Relaxed structures from a DFT study of one Zr atom on free-standing pristine monolayer GaSe

They can include metastable forms and reference structures, such as a clean host or a free molecule. Learned potentials proposed many of the starting structures, and made any amorphous part.

A slab (32 Ga, 32 Se and 1 Zr atoms, net moment 2 μB), relaxed in r2SCAN+rVV10:
65
Lattice="15.0029 0 0 -7.5014 12.9929 0 0 0 19" pbc="T T F"
Se 7.578 11.025 5.881
Se 1.866 1.276 6.284
Se 9.43 7.55 6.318
Se -3.629 10.812 6.297
Se 5.629 1.118 6.479
Se 9.384 1.097 6.538
Se -0.027 4.402 6.472
Se -1.85 7.604 6.505
Se 5.63 7.615 6.478
Se 0.092 10.861 6.51
Se 11.231 4.341 6.57
Se 3.776 4.418 6.582
Se 7.47 4.356 6.571
Se 1.935 7.638 6.596
Se 13.124 1.008 6.713
Se 3.851 10.829 6.678
Ga 7.612 8.902 7.176
Ga -5.573 11.997 7.238
Ga 0.024 2.241 7.616
Ga 3.713 2.184 7.59
Ga -3.782 8.694 7.556
Ga -1.852 11.913 7.584
Ga 7.49 2.167 7.685
Ga 11.221 2.175 7.741
Ga -1.882 5.452 7.681
Ga 1.844 5.454 7.689
Ga 5.647 5.511 7.747
Ga 9.342 5.482 7.673
Ga 0.014 8.704 7.678
Ga 5.92 11.725 7.684
Ga 1.933 11.94 7.733
Ga 3.839 8.661 7.807
Ga 7.273 10.119 9.207
Ga -5.821 11.807 9.664
Ga 3.636 2.079 10.02
Ga -0.056 2.275 10.045
Ga -3.901 8.705 10.003
Ga -1.93 11.898 10.015
Ga 7.436 2.148 10.116
Ga 1.802 5.447 10.116
Ga -1.932 5.468 10.11
Ga 9.251 5.513 10.113
Ga -0.058 8.702 10.099
Ga 11.116 2.24 10.155
Ga 5.561 5.421 10.192
Ga 1.917 11.943 10.159
Ga 3.773 8.648 10.266
Se -3.946 10.901 11.026
Se 1.671 0.877 11.08
Zr 6.414 11.763 11.095
Se 5.52 1.054 11.209
Se 3.641 4.231 11.213
Se -1.998 7.663 11.199
Se -0.039 10.866 11.242
Se 9.305 1.102 11.338
Se 13.069 1.271 11.271
Se 7.451 4.314 11.279
Se -0.056 4.384 11.293
Se 11.153 4.435 11.259
Se 1.782 7.603 11.287
Se 3.847 10.87 11.298
Se 9.309 7.631 11.36
Ga 7.196 8.903 11.359
Se 5.339 7.371 11.686
Se 7.239 10.557 13.119

A slab (32 Ga, 32 Se and 1 Zr atoms, net moment 2 μB), relaxed in r2SCAN+rVV10:
65
Lattice="15.0029 0 0 -7.5014 12.9929 0 0 0 19" pbc="T T F"
Se 11.251 4.499 6.886
Se 5.607 1.077 7.021
Se 9.342 1.108 7.017
Se 0.012 4.346 7.009
Se 3.749 4.31 7.038
Se 7.505 4.325 7.037
Se 9.454 7.536 6.966
Se -1.816 7.624 7.044
Se 1.876 7.559 7.027
Se 7.595 10.726 6.99
Se 1.843 1.052 7.05
Se 5.649 7.552 7.12
Se -3.711 10.829 7.06
Se 3.874 10.771 7.095
Se 0.116 10.864 7.074
Se 13.048 1.16 7.158
Ga 11.139 2.398 8.085
Ga 3.732 2.142 8.188
Ga -0.013 2.198 8.185
Ga 7.473 2.161 8.186
Ga -1.865 5.442 8.159
Ga 1.877 5.406 8.189
Ga 5.629 5.37 8.211
Ga 9.397 5.422 8.17
Ga 3.72 8.619 8.227
Ga 7.634 8.574 8.178
Ga -3.721 8.65 8.184
Ga 0.052 8.704 8.215
Ga -5.625 11.871 8.202
Ga -1.803 11.908 8.182
Ga 2.049 11.975 8.278
Ga 5.854 10.846 8.669
Ga 12.11 0.007 9.136
Ga 11.114 2.231 10.538
Ga 0.074 2.216 10.602
Ga 3.758 2.157 10.622
Ga 7.47 2.162 10.62
Ga -1.884 5.395 10.602
Ga 1.876 5.407 10.621
Ga 5.63 5.385 10.637
Ga 9.407 5.397 10.609
Ga -3.748 8.63 10.617
Ga 7.537 8.637 10.613
Ga -5.593 11.901 10.642
Ga -1.856 11.904 10.607
Ga 3.738 8.624 10.654
Ga 0.009 8.663 10.652
Ga 1.805 11.887 10.693
Zr 5.64 11.567 11.202
Se 13.126 1.177 11.678
Se 1.882 1.077 11.795
Se 5.615 1.071 11.788
Se 9.35 1.1 11.79
Se 0.004 4.346 11.79
Se 3.747 4.317 11.792
Se 7.52 4.326 11.777
Se 11.26 4.339 11.806
Se 1.862 7.529 11.82
Se 9.411 7.52 11.796
Se -1.871 7.552 11.768
Se 5.651 7.574 11.784
Se -3.711 10.818 11.751
Se -0.09 10.799 11.861
Se 7.847 10.636 12.114
Se 3.431 10.655 12.103

A slab (32 Ga, 32 Se and 1 Zr atoms, net moment 2 μB), relaxed in r2SCAN+rVV10:
65
Lattice="15.0029 0 0 -7.5014 12.9929 0 0 0 19" pbc="T T F"
Se 9.352 1.174 6.533
Se -0.153 10.769 6.505
Se 7.487 4.379 6.644
Se 5.571 7.561 6.639
Se 5.58 1.056 6.67
Se 13.08 1.075 6.741
Se 3.674 4.263 6.653
Se 11.257 4.348 6.678
Se 9.392 7.614 6.68
Se 3.615 10.786 6.674
Se -0.028 4.278 6.751
Se -1.911 7.588 6.762
Se 1.878 7.55 6.769
Se 1.806 0.937 6.912
Se -3.886 10.859 6.973
Se 7.383 10.727 7.655
Ga 1.634 11.982 7.658
Ga 7.478 2.192 7.754
Ga 11.177 2.196 7.846
Ga 5.549 5.376 7.78
Ga 9.39 5.436 7.83
Ga -0.013 8.698 7.84
Ga 3.735 2.137 7.87
Ga -1.892 5.408 7.89
Ga 1.854 5.365 7.891
Ga 3.765 8.645 7.909
Ga -1.842 11.9 7.873
Ga -0.056 2.134 7.955
Ga -3.792 8.624 7.977
Ga 5.266 12.006 7.969
Ga 7.461 7.997 8.172
Ga -5.584 11.953 8.36
Ga 1.85 12.21 10.051
Ga 7.471 2.227 10.182
Ga 5.618 5.319 10.21
Ga 4.264 12.186 10.209
Ga 3.769 2.183 10.287
Ga 11.195 2.275 10.298
Ga -1.853 5.436 10.318
Ga 1.888 5.365 10.322
Ga 9.388 5.472 10.275
Ga 0.092 8.731 10.269
Ga -1.635 11.914 10.299
Ga -0.049 2.115 10.379
Ga 3.938 8.519 10.367
Ga -3.724 8.649 10.407
Zr 6.891 11.012 10.354
Ga 7.426 8.395 10.585
Ga -5.348 12.017 10.85
Se 12.997 1.022 11.448
Se 5.669 1.102 11.405
Se 9.274 1.236 11.42
Se 3.772 4.294 11.45
Se 7.508 4.336 11.366
Se 1.919 7.577 11.426
Se 0.303 10.89 11.425
Se -0.018 4.314 11.49
Se 11.259 4.396 11.469
Se -1.769 7.611 11.458
Se 1.942 1.294 11.613
Se 5.583 7.231 11.631
Se 9.45 7.517 11.608
Se -3.402 10.806 11.581
Se 4.725 10.4 11.742
Se 8.138 11.162 12.495

A slab (32 Ga, 32 Se and 1 Zr atoms, net moment 2 μB), relaxed in r2SCAN+rVV10:
65
Lattice="15.0029 0 0 -7.5014 12.9929 0 0 0 19" pbc="T T F"
Se 8.142 11.171 6.506
Se 4.726 10.411 7.256
Se 1.942 1.305 7.387
Se 5.581 7.241 7.369
Se 9.449 7.529 7.392
Se -3.4 10.816 7.419
Se -0.019 4.324 7.512
Se 11.258 4.407 7.532
Se -1.77 7.621 7.543
Se 12.994 1.032 7.555
Se 5.668 1.113 7.596
Se 9.273 1.248 7.58
Se 3.771 4.305 7.551
Se 7.508 4.347 7.636
Se 1.918 7.587 7.575
Se 0.303 10.9 7.576
Ga -5.346 12.027 8.15
Ga 7.425 8.407 8.413
Ga -0.048 2.124 8.622
Ga 3.937 8.531 8.633
Ga -3.724 8.66 8.594
Zr 6.892 11.025 8.645
Ga 3.769 2.193 8.713
Ga 11.194 2.286 8.703
Ga -1.853 5.446 8.684
Ga 1.887 5.375 8.679
Ga 9.387 5.484 8.726
Ga 0.092 8.741 8.731
Ga -1.635 11.925 8.701
Ga 7.47 2.238 8.819
Ga 5.617 5.329 8.791
Ga 4.264 12.194 8.789
Ga 1.85 12.221 8.948
Ga -5.583 11.963 10.639
Ga 7.461 8.003 10.826
Ga -0.056 2.144 11.046
Ga -3.792 8.634 11.024
Ga 5.266 12.016 11.029
Ga 3.734 2.148 11.13
Ga -1.891 5.418 11.111
Ga 1.854 5.375 11.11
Ga 3.766 8.655 11.09
Ga -1.843 11.91 11.128
Ga 7.477 2.202 11.247
Ga 11.176 2.207 11.155
Ga 5.549 5.386 11.221
Ga 9.39 5.447 11.171
Ga -0.013 8.708 11.161
Se 7.383 10.738 11.341
Ga 1.634 11.993 11.341
Se -3.886 10.868 12.027
Se 1.806 0.946 12.089
Se -1.911 7.598 12.239
Se 1.878 7.561 12.231
Se 5.58 1.066 12.331
Se 13.08 1.084 12.258
Se -0.028 4.287 12.251
Se 3.674 4.273 12.348
Se 11.257 4.359 12.323
Se 9.391 7.624 12.322
Se 3.615 10.796 12.325
Se 7.487 4.389 12.356
Se 5.571 7.571 12.361
Se 9.352 1.183 12.468
Se -0.153 10.78 12.494

A slab (32 Ga, 32 Se and 1 Zr atoms, net moment 2 μB), relaxed in r2SCAN+rVV10:
65
Lattice="15.0029 0 0 -7.5014 12.9929 0 0 0 19" pbc="T T F"
Se 7.48 9.988 6.179
Zr 7.481 12.073 7.409
Se 1.842 1.026 7.941
Se 13.119 1.025 7.941
Se -0.021 4.282 7.943
Se 3.726 4.29 7.932
Se 7.48 4.316 7.882
Se 11.234 4.289 7.932
Se -1.871 7.541 7.924
Se 1.828 7.541 7.924
Se 5.57 7.599 7.922
Se 9.39 7.599 7.922
Se 5.616 1.043 7.974
Se 9.344 1.043 7.974
Se -3.735 10.818 7.958
Se -0.022 10.807 8.002
Se 3.691 10.817 7.958
Ga 7.48 9.111 8.675
Ga -0.021 2.153 9.133
Ga 3.796 2.159 9.139
Ga 7.48 2.186 9.105
Ga 11.165 2.159 9.138
Ga -1.899 5.388 9.091
Ga 1.856 5.388 9.091
Ga 5.627 5.43 9.051
Ga 9.333 5.43 9.051
Ga -3.732 8.64 9.081
Ga -0.022 8.62 9.12
Ga 3.689 8.639 9.081
Ga -1.9 11.87 9.164
Ga 1.857 11.87 9.164
Ga -5.656 11.628 9.271
Ga 5.613 11.628 9.269
Ga 7.48 8.851 11.225
Ga 7.48 2.184 11.539
Ga -1.898 5.401 11.522
Ga 1.856 5.401 11.522
Ga 5.628 5.419 11.471
Ga 9.332 5.419 11.471
Ga -3.735 8.673 11.514
Ga 3.692 8.673 11.515
Ga -0.021 2.126 11.571
Ga 3.723 2.163 11.577
Ga 11.237 2.163 11.577
Ga -0.021 8.631 11.556
Ga -1.908 11.88 11.595
Ga 1.865 11.88 11.595
Ga -5.57 11.893 11.67
Ga 5.529 11.893 11.669
Se 5.682 7.646 12.483
Se 9.278 7.646 12.483
Se 5.612 1.085 12.702
Se 9.348 1.086 12.702
Se -0.021 4.31 12.676
Se 3.754 4.355 12.67
Se 7.48 4.353 12.683
Se 11.207 4.354 12.67
Se -1.901 7.545 12.703
Se 1.858 7.545 12.703
Se -0.021 10.798 12.725
Se 7.48 10.826 12.73
Se 1.868 1.104 12.759
Se 13.093 1.103 12.758
Se -3.716 10.767 12.821
Se 3.674 10.767 12.82

A slab (32 Ga and 32 Se atoms), relaxed in r2SCAN+rVV10:
64
Lattice="15.0029 0 0 -7.5014 12.9929 0 0 0 19" pbc="T T F"
Se 1.878 1.104 7.127
Se 5.628 1.104 7.125
Se 9.379 1.105 7.124
Se 13.13 1.104 7.125
Se 0.002 4.353 7.124
Se 3.753 4.353 7.124
Se 7.504 4.353 7.124
Se 11.255 4.353 7.124
Se -1.873 7.602 7.125
Se 1.878 7.601 7.124
Se 5.629 7.602 7.125
Se 9.379 7.602 7.126
Se -3.749 10.849 7.127
Se 0.002 10.85 7.125
Se 3.754 10.85 7.125
Se 7.504 10.85 7.126
Ga 0.002 2.188 8.283
Ga 3.754 2.188 8.283
Ga 7.504 2.188 8.282
Ga 11.255 2.187 8.282
Ga -1.873 5.436 8.282
Ga 1.878 5.436 8.281
Ga 5.629 5.436 8.282
Ga 9.379 5.436 8.282
Ga -3.748 8.684 8.284
Ga 0.003 8.684 8.282
Ga 3.753 8.684 8.282
Ga 7.504 8.684 8.284
Ga -5.624 11.932 8.287
Ga -1.873 11.932 8.284
Ga 1.878 11.933 8.282
Ga 5.629 11.932 8.284
Ga 0.003 2.188 10.714
Ga 3.753 2.187 10.714
Ga 7.504 2.187 10.713
Ga 11.255 2.187 10.714
Ga -1.872 5.436 10.714
Ga 1.878 5.436 10.713
Ga 5.628 5.435 10.713
Ga 9.379 5.436 10.714
Ga -3.748 8.684 10.716
Ga 0.003 8.684 10.714
Ga 3.753 8.684 10.714
Ga 7.504 8.684 10.716
Ga -5.624 11.931 10.718
Ga -1.874 11.932 10.715
Ga 1.878 11.933 10.714
Ga 5.63 11.932 10.716
Se 1.878 1.105 11.873
Se 5.629 1.105 11.872
Se 9.379 1.105 11.872
Se 13.13 1.105 11.872
Se 0.003 4.353 11.872
Se 3.753 4.353 11.871
Se 7.504 4.353 11.872
Se 11.255 4.353 11.872
Se -1.872 7.601 11.872
Se 1.878 7.601 11.872
Se 5.628 7.601 11.872
Se 9.379 7.601 11.873
Se -3.748 10.848 11.875
Se 0.003 10.849 11.872
Se 3.753 10.849 11.872
Se 7.503 10.848 11.876
